{"formula": "LiCr3O(PO4)3", "sg": "P21/m", "case": "(10-1) surface", "xc": "r2SCAN meta-GGA", "surface energy σ [J m-2]": 0.8}
{"formula": "Ru3PdGa4 intermetallic", "sg": "No. 47", "case": "(010) facet", "xc": "r2SCAN meta-GGA", "surface energy σ [J m-2]": 1.8}
{"formula": "La8Ge5Se", "sg": "No. 82", "case": "(310) facet", "xc": "r2SCAN meta-GGA", "surface energy σ [J m-2]": 0.9}
{"formula": "strontium zinc oxide SrZnO2", "sg": "No. 62", "case": "(101) facet", "xc": "r2SCAN meta-GGA", "surface energy σ [J m-2]": 0.9}